{"formula": "Cd3 Ge1 In2 O8", "sg": "P1, triclinic", "xc": "DFT-r2SCAN", "calculated widest gap near the Fermi level [eV]": 0.877, "calculated gap between filled and empty levels [eV]": 0.877}
{"formula": "wolframite InNbO4", "case": "nickel-for-indium substitution, 1 of 4 replaced", "xc": "DFT-PBEsol", "remark": "doubtful", "calculated widest gap near the Fermi level [eV]": 1.206}
{"formula": "ZnPSeS2", "case": "neutral Se-on-S antisite in a sheet, 30-atom cell", "xc": "HISS", "calculated widest gap near the Fermi level [eV]": 3.490, "calculated gap between filled and empty levels [eV]": 3.490}
{"formula": "Al2 B1 In1 N4", "sg": "P-42m, tetragonal", "xc": "optPBE-vdW", "calculated widest gap near the Fermi level [eV]": 2.174, "calculated gap between filled and empty levels [eV]": 2.174}